Calculated properties

- SrSn4Se8 in R-3m: r2SCAN+rVV10 permittivity at 633 nm (ε1) 8.9, permittivity at 633 nm (ε2) 1.5